Simulation summary

1. a-InGaZnO4 obtained at a quenching rate of 3 K ps⁻¹, O atom (bonded to 1 Ga and 2 Zn; 2.78 Å from the defect) at interstitial H (charge -1; as H on metal; nearest metals Zn at 1.7 Å, In at 2.0 Å, Ga at 2.4 Å, Zn at 3.0 Å and Ga at 3.1 Å): r2SCAN meta-GGA (remark: such values missed their lab check; a learned potential made the glass; usually not the lowest form at this charge) ¹⁷O quadrupolar coupling constant C_Q 3.62 MHz, quadrupolar asymmetry 0.63